Calculated properties

Compound	Case	Functional	Remark	Electric quadrupole coupling constant C_Q of the O-17 nucleus [MHz]
InGaZnO4 (amorphous, low density, 5.24 g/cm³)	O atom (bonded to 2 In and 2 Zn; 2.44 Å from the defect) at interstitial H (charge -1; as H on metal; nearest metals Zn at 1.8 Å, In at 1.9 Å, Zn at 2.7 Å, Ga at 2.7 Å and In at 2.8 Å)	HSE06 on r2SCAN geometries	such values missed their lab check; a learned potential made the glass; usually not the lowest form at this charge; includes a lasting rearrangement of the glass	-1.23